{"formula": "TiTa2Nb2Ru5", "sg": "P4/mmm", "case": "+3% equibiaxial strain in (001)", "xc": "PET-MAD-S 1.6 (machine-learned potential)", "volume per atom [Å3/atom]": 15.9}
{"formula": "CoPd2Ni", "sg": "P4/mmm", "case": "+3% equibiaxial strain in (110)", "xc": "DFT (PBE)", "net spin moment [μ_B/atom]": 0.85}
{"formula": "nitratine (NaNO3)", "sg": "R-3c", "case": "at 4 GPa", "xc": "HSE06@PBE", "theoretical minimum direct energy gap [eV]": 5.547}
{"formula": "β1-K2ThF6", "xc": "LAK", "formation energy from the elements [eV per atom]": -4.02}